Within r²SCAN, BaCd2O3 (space group Pmmn, orthorhombic) is found to have a net magnetic moment of 0.00 μB/atom.